When a single Ru adatom at a square-microfaceted A step of Ru(0001) whose edge has Mg in every third site is calculated with PBEsol (remark: the adatom is metastable, as it's lower once it enters or rearranges the surface; the added element's arrangement is assumed), the energy at the step's foot relative to the terrace is -1.171 eV.
We ran r²SCAN+rVV10 on Cu/Cu(111), single adatom at a B-type step with alternating Cu and Ti edge atoms (remark: the slab's magnetism may be an artefact; the added element's arrangement is assumed) and found that its energy at the step's foot relative to the terrace is -0.786 eV.
When a single Mo adatom at a close-packed step, with Bi in every second site of its edge, of Mo(110) is calculated with RPBE (remark: the adatom is metastable, as it's lower once it enters or rearranges the surface; the added element's arrangement is assumed), the energy at the step's foot relative to the terrace is -0.235 eV.
When an Al self-adatom at a close-packed step on Al(100) is calculated with r²SCAN+rVV10, the energy at the step's foot relative to the terrace is -0.321 eV.
When Rh/Rh(111), single adatom at a B-type step with alternating Rh and Ni edge atoms is calculated with r²SCAN+rVV10 (remark: functionals disagree on its spin; the slab's magnetism may be an artefact; the added element's arrangement is assumed), the energy at the step's foot relative to the terrace is -0.874 eV.
When a single Ir adatom at an A step (with a square microfacet), with Mg in every second site of its edge, of Ir(111) is calculated with PBEsol (remark: the adatom is metastable, as it's lower once it enters or rearranges the surface; the added element's arrangement is assumed), the energy at the step's foot relative to the terrace is -1.455 eV.
When a single Cu adatom at a B step (with a triangular microfacet) of Au(111) is calculated with RPBE, the energy at the step's foot relative to the terrace is -0.435 eV.
We ran r²SCAN+rVV10 on one Ag adatom at the triangular-microfaceted B step of the Co(0001) surface and found that its energy at the step's foot relative to the terrace is -0.408 eV.
When a single Rh adatom at a close-packed step of Ta(110) is calculated with r²SCAN+rVV10 (remark: the program warned about an electronic state; the slab's magnetism may be an artefact), the energy at the step's foot relative to the terrace is -0.613 eV.